With DFT (LDA), we obtain for a neutral Al-on-Ge antisite in YRhAl4Ge2 (R-3m) (32-atom cell) a density of states within about 0.4 eV of the Fermi level of 0.303 states/eV per atom.